DFT-r2SCAN gives amorphous Zn52Ge28W20 oxide (remark: a learned potential made the glass) an ε(0) of 11.1.
r2SCAN with HSE06's shift predicts that melt-quenched amorphous germanium-selenium-sulfur (50 at.% Ge, 5 at.% Se and 45 at.% S) (remark: a learned potential made the glass; this method failed a lab check: Tauc gap, between like materials) has a computed Tauc gap of 0.748 eV.
r2SCAN with HSE06's shift predicts that melt-quenched amorphous germanium-phosphorus-tellurium-selenium (8 at.% Ge, 15 at.% P, 42 at.% Te and 35 at.% Se) (remark: a learned potential made the glass) has a refractive index at 1550 nm of 3.767.
r2SCAN+rVV10 gives melt-quenched amorphous SiTe2S (remark: a learned potential made the glass) a dens. of 3.904 g/cc, a Young's modulus of elasticity of 14.5 GPa, a mean coordination number (MCN) of 2.52, a mean bond length of 2.429 angstrom and a per-atom formation energy of -0.203 eV per atom.
DFT-r2SCAN gives melt-quenched amorphous arsenic-selenium-sulfur (5 at.% As, 55 at.% Se and 40 at.% S) (remark: a learned potential made the glass) an ε(0) of 7.57.
r2SCAN with HSE06's shift gives melt-quenched amorphous germanium-antimony-selenium (18 at.% Ge, 20 at.% Sb and 62 at.% Se) (remark: a learned potential made the glass) a refractive index at 1550 nm of 2.872.
DFT-r2SCAN predicts that amorphous molybdenum-silicon-boron (63 at.% Mo, 10 at.% Si and 27 at.% B) (remark: a learned potential made the glass) has a dens. of 8.479 g/cc, a mean coordination number (MCN) of 11.6, a mean bond length of 2.645 angstrom and a per-atom formation energy of -0.0713 eV per atom.
DFT-r2SCAN predicts that melt-quenched amorphous Ta-Nb-La-O (cation ratio Ta:Nb:La = 50:35:15) (remark: a learned potential made the glass) has an ε(0) of 19.8.
r2SCAN with HSE06's shift gives melt-quenched amorphous As2TeSe (remark: a learned potential made the glass) a refractive index at 1550 nm of 3.486.
DFT-r2SCAN predicts that amorphous iron-cobalt-boron (49 at.% Fe, 27 at.% Co and 24 at.% B) (remark: a learned potential made the glass) has a dens. of 7.614 g/cc, a mean coordination number (MCN) of 12.2, a mean bond length of 2.426 angstrom and a per-atom formation energy of -0.0164 eV per atom.
DFT-r2SCAN predicts that amorphous Mg48Al35Ta17 oxide (remark: a learned potential made the glass) has a computed band gap including tail states of 3.98 eV.
r2SCAN+rVV10 gives melt-quenched amorphous Zn-Ge-W-Al-O (cation ratio Zn:Ge:W:Al = 50:28:17:5) (remark: a learned potential made the glass) a dens. of 5.312 g/cc, a Young's modulus of elasticity of 68.8 GPa, an avg. CN of cations of 4.47, a mean bond length of 1.891 angstrom and a per-atom formation energy of -1.88 eV per atom.